Computed values

When a Co4Rh3(11-20) slab [R3m, #160] (slab thickness = 6.5 Å) is calculated with r2SCAN, the net magnetic moment is 1.49 μB/atom.

We ran r2SCAN on CrRu [Pm-3m] and found that its net magnetic moment is 1.08 μB/atom.

When a slab cut parallel to the (010) plane of gadolinium monosilicide (~8 Å thick) is calculated with r2SCAN, the net magnetic moment is 3.77 μB/atom.

When a FeHf2PtSb2(110) slab [I-42d, #122] (slab thickness = 6.6 Å) is calculated with PBEsol+SOC, the net magnetic moment is 0.10 μB/atom.